Calculated properties

crystal & symmetry & system & method & result \\
\hline
orthorhombic Cu2CaO4 & Ccce & - & r2SCAN & modulus of rigidity 25 GPa; tensile modulus 68 GPa \\
monoclinic Lu2Te3 (lutetium(III) telluride) & C2/m & element: Te & r2SCAN+D4 & surface V_Te formation energy 3.62 eV \\
triclinic Al2LiSiB3O10 & P-1 & - & r2SCAN & modulus of rigidity 145 GPa; tensile modulus 344 GPa \\
Lu5Pd4Pt5ZnSn4 & I-4 & - & r2SCAN & calculated bandgap 0.00 eV \\
MgCd2ZnS4 & Pc & - & r2SCAN & E_form -1.06 eV/atom \\
tetragonal Hf2SrBaO6 & P4/mmm & - & HSE06 & calculated bandgap 5.26 eV \\
orthorhombic InIr2LaN & Cmcm & (132) face & r2SCAN & specific surface energy 1.18 J/m^2 \\
hexagonal GaPtMg2 & P63/mmc & (10-11) face & r2SCAN & work function Φ 3.40 eV \\
AuTaO2F2 & Cmmm & - & HSE06 & calculated smallest valence-to-conduction band separation at the same k-point 2.90 eV \\
trigonal Ni2K2Si2O7 & P-31m & - & r2SCANh & E_form -2.33 eV/atom \\
triclinic Sn15AcLaBa15O48 & P1 & - & B3LYP & E_form -2.35 eV/atom \\
rhombohedral BeZnTe2 & R3m & (11-20) face, slab: large & the study of adsorption in HSE06 (starting from r2SCAN's structures) & adsorption energy E_ads of CO calculated with the HSE06 hybrid functional -0.69 eV \\
tetragonal In5Mg10Cu4LiTe20 & I-4 & - & r2SCAN+rVV10 & E_form -0.70 eV/atom \\
Bi2SF4 & C2/m & - & r2SCAN+rVV10 & atomic volume 16.1 Å3/atom \\
tetragonal AlAuTe2 & I-42d & - & r2SCAN+rVV10 & atomic volume 29.6 Å3/atom \\
K2PtAu3 & R-3m & - & r2SCAN & calculated bandgap 0.00 eV \\
monoclinic Al4W & Cm & (021) face & the study of adsorption in HSE06 (starting from r2SCAN's structures) & oxygen adsorption energy calculated with the HSE06 hybrid functional -2.07 eV \\
tetragonal Ru3MnTi2Si2 & P-4m2 & - & r2SCAN & atomic volume 12.9 Å3/atom \\
triclinic V2P4S13 & P-1 & - & HSE06 & calculated smallest valence-to-conduction band separation at the same k-point 2.38 eV \\
LiCuSnTe2 & Pnma & - & r2SCAN+rVV10 & mass per unit volume 5.97 g cm⁻³; signed distance to the hull of all other phases (positive above) 65 meV atom⁻¹; E_coh 3.25 eV/atom \\
monoclinic Th(CO3)(OH)2 & P21 & - & HSE06 & calculated bandgap 6.59 eV \\
hexagonal CuNiFeBaGe2 & P-6m2 & - & r2SCAN & maximum on-site magnetic moment 3.08 μB; μ_0M_s 0.00 T; Fermi-level spin polarization magnitude 0.00 %; ferromagnetic stabilization energy relative to the lowest competing magnetic order -41 meV per magnetic atom \\
Ca2ScSbN4 & P2/c & - & the study of doping limits (r2SCAN+rVV10, against HSE06's band edges) & p-type doping limit above the VBM 1.33 eV; n-type doping limit below the CBM 0.89 eV; lower of the two doping limits, each measured into the gap from its band edge 0.89 eV \\
tetragonal Cu2LiSbS4 & I-4 & - & HSE06+D3 & E_form -0.52 eV/atom \\